First-principles data

Formula  Case  Method  Remark  Result
low-density amorphous InGaZnO4 (mass density 5.53 g/cm³) containing an O_i defect  at a site where it rests at charge 0 as a peroxide ion, with O bonded to Zn at 2.06 Å, Ga at 2.28 Å, In at 2.38 Å, and O bonded to Zn at 2.01 Å, In at 2.19 Å  DD-PBE0  a learned potential made the glass; not checked against measurements, and a related check on crystals missed; a single hole may be bound too weakly; one site in one model  effective correlation energy U 0.02 eV
a Si vacancy near the interface of Si2N2O on Si(001)  0.9 Å into the Si from interface 1, at a site bonded to 2 N + 2 Si  HISS  one site in one model; a nearby site is lower; a lower state of another sort isn't counted; includes a wider rearrangement of the stack; the carrier is trapped on other atoms nearby; its rebonding leaves an atom further out short of a bond; the same calculation in HSE06 missed its lab check  effective Hubbard correlation energy U of the defect at charge +1 0.29 eV; effective Hubbard correlation energy U of the defect at charge 0 0.53 eV; effective Hubbard correlation energy U of the defect at charge -1 0.44 eV
O_i near the a-HfO2/a-In3GaZn2O8 interface  z = 5.1 Å into a-HfO2 (z = 0 at interface 1), bonding neighbors: q = +2, 3 Hf + 1 O, and q = -2, 3 Hf  HSE06  one site in one model; includes a wider rearrangement of the stack; the defect moves or rebonds away from this site; this method missed its lab check  effective Hubbard correlation energy U of the defect at charge -1 -0.47 eV
interstitial C near the interface of HfO2/SiO2 on Si(001) (model 2)  0.1 Å into the amorphous SiO2 from interface 3, the second interface of SiO2 with HfO2, bonded to 2 O + 1 Si at charge +2, bonded to 1 Hf + 1 O + 1 Si at charge -1  HISS  one site in one model; includes a wider rearrangement of the stack; not converged with the cell's size; the same calculation in HSE06 missed its lab check  effective Hubbard correlation energy U of the defect at charge +1 0.00 eV; effective Hubbard correlation energy U of the defect at charge 0 0.58 eV
Al vacancy near the interface of a SiO2 layer on the polar faces of Al0.25Ga0.75N  Al0.25Ga0.75N side of interface 2, the N-face (000-1) of Al0.25Ga0.75N facing SiO2, 3.9 Å in, 4 N neighbours  r2SCAN  one site in one model; the defect moves or rebonds away from this site; not converged with the cell's size; the same calculation in HSE06 missed its lab check  effective Hubbard correlation energy U of the defect at charge +3 1.18 eV
H_i in the interfacial region of SiO2 on Ge(001)  depth of 0.4 Å in amorphous SiO2 from interface 2, 1 O neighbor(s) in charge state +1, 1 O neighbor(s) in charge state -1  HISS  one site in one model; includes a wider rearrangement of the stack; its rebonding leaves an atom further out short of a bond; the H stays a proton, with its electrons on the stack's own atoms; its depth differs with its charge; the same calculation in HSE06 missed its lab check  effective Hubbard correlation energy U of the defect at charge 0 -0.77 eV
interstitial oxygen in amorphous gallium zinc oxide (Ga:Zn = 1:2)  site whose relaxed q = 0 state is a peroxy group, bonds in Å: first O to Ga 1.86 and Zn 2.09, second O to Zn 1.91 and 2.12  HSE06 (relaxed in HSE06)  a learned potential made the glass; not checked against measurements, and a related check on crystals missed; one site in one model; includes a lasting rearrangement of the glass; a lower form of another sort isn't counted  effective correlation energy U -0.64 eV
an As vacancy near the interface of pseudomorphic In0.5Ga0.5As on InP(001)  6.6 Å into the In0.5Ga0.5As from interface 1, at a site bonded to 2 Ga + 2 In  HISS  one site in one model; the defect moves or rebonds away from this site; not converged with the cell's size; the same calculation in HSE06 missed its lab check  effective Hubbard correlation energy U of the defect at charge -2 -0.29 eV